Simulation summary

1. amorphous SiO2 surface with an OH density of 4.1 nm⁻², reaction O-H* + Ru(EtCp)2 → O-Ru(EtCp)* + EtCpH (Ru(EtCp)2 = bis(ethylcyclopentadienyl)ruthenium) at a full inhibitor layer of acetylacetone (enol) (bound by Hacac → C5H7O2* + H*; 0.7 per nm²), lateral cell area 1.45 nm², under 10 Pa of gas: transition-state theory on rev-vdW-DF2//r2SCAN+rVV10 (remark: not checked against measurements; one patch of a glass that a learned potential made; the slab has a lower form; with estimated vibrations) activation energy for reaction out of the adsorbed state from the Arrhenius equation at 250 °C 1.92 eV, log10 of the rate constant from the adsorbed state in s⁻¹ at 250 °C -7.4, log10 of the reverse rate constant in s⁻¹ at 250 °C 1.7, Arrhenius-form activation energy for release of the gaseous product from the surface at 250 °C 1.99 eV, lg(k_des/s⁻¹) for gaseous product desorption, T = 250 °C -1.4, log10 of the forward rate per site in s⁻¹ at 250 °C, ignoring the reverse reaction -13.2